Computed values

W in Im-3m, interstitial Ar, in equilibrium with argon at 1 bar, assuming no compound precipitates
functional: PBEsol on rescaled r2SCAN geometries
remark: not checked against measurements; the small cell strains the interstitial, raising its energy
log10 of the solubility in Ar atoms per host atom (100 °C): -202.6
log10 of the solubility in Ar atoms per host atom (400 °C): -115.3
log10 of the solubility in Ar atoms per host atom (800 °C): -74.8

ZrSi2 in Cmcm, interstitial Ar, Ar takes a site of Si and pushes that atom out, under 1 bar of Ar, if no compound forms
functional: RPBE on rescaled r2SCAN geometries
remark: not checked against measurements
log10 of the solubility in Ar atoms per host atom (100 °C): -120.5
log10 of the solubility in Ar atoms per host atom (400 °C): -69.7
log10 of the solubility in Ar atoms per host atom (800 °C): -46.2

AlTi in P4/mmm, interstitial Ar, in equilibrium with argon at 1 bar, assuming no compound precipitates
functional: r2SCAN+rVV10 on rescaled r2SCAN geometries
remark: not checked against measurements; run without spin, though r2SCAN would give the crystal moments
log10 of the solubility in Ar atoms per host atom (100 °C): -120.3
log10 of the solubility in Ar atoms per host atom (400 °C): -69.8
log10 of the solubility in Ar atoms per host atom (800 °C): -46.4